DFT results

compound & system & functional & remark & change in the cell's dipole moment on adsorption (positive if its positive end points outward) [e Å] & zero-point correction to the adsorption energy [eV] & harmonic entropy of adsorption (250 °C, 1 bar) [J/(mol K)] \\
\hline
methyl-functionalized amorphous SiO$_{2}$ (model of SiOCH) with 2.8 Si-CH$_{3}$/nm² and 1.4 OH/nm² & SiCl4 adsorbed, in-plane cell area 1.45 nm² & r²SCAN+rVV10 & one patch of a glass that a learned potential made; the slab may have a lower form & 0.01 & 0.01 & -147 \\